First-principles data

Crystal & Symmetry & System & Functional & Remark & Work function Φ [eV] \\
\hline
TiNbSi4 & Amm2 & (010) surface, 7.1 Å film & DFT-PBE & - & 4.57 \\
ReMoS$_{4}$ & No. 8 & ultrathin sheet, 2 layers thick & optB86b-vdW & - & 4.58 \\
Mg2Si & - & (111) film, about 15 Å thick, with Pb for the outermost Mg & DFT (LDA) & - & 3.44 \\
niobium monophosphide(11$\bar{2}$0) surface & No. 187 & 9.9 Å thick layer & PBEsol+SOC & - & 4.12 \\
HfNi2Si2 & I4/mmm & (100) surface, 7.5 Å film & RPBE & - & 4.55 \\
ReSb$_{4}$(010) surface & No. 2 & 6.5 Å thick layer & optB88-vdW & - & 4.37 \\
WMoSi2 & P-3m1 & (10-10) surface, 5.4 Å film & DFT-PBEsol & - & 4.62 \\
titanium diarsenide(010) surface & No. 58 & 3.3 Å thick layer & DFT (LDA) & - & 4.41 \\
LiNbO3-type lithium osmate(11$\bar{2}$0) surface & No. 161 & 10.1 Å thick layer & DFT-PBE & - & 5.23 \\
NiCoSi$_{4}$(11$\bar{2}$0) surface & No. 166 & 3.8 Å thick layer & DFT-PBE & - & 4.60 \\
YbSi & - & (001)-cut slab, thickness of about 8 Å, with substitution of the outermost Si by C & DFT-PBEsol & doubtful & 2.18 \\
AuO2 & - & (001) film, about 7 Å thick, with Cu for the outermost Au & revPBE & - & 6.47 \\
ordered Hf$_{0.5}$Ti$_{0.5}$Si$_{2}$(010) surface & No. 38 & 3.6 Å thick layer & DFT-PBEsol & - & 4.49 \\
L10 MnGa & P4/mmm & (110) surface, 11.3 Å film & DFT-PBE & - & 4.45 \\
Mo$_{2}$W(001) surface & No. 69 & 6.6 Å thick layer & DFT-PBEsol & - & 4.76 \\
FeB-type hafnium monosilicide(100) surface & - & 13.8 Å thick layer & RPBE & - & 2.16 \\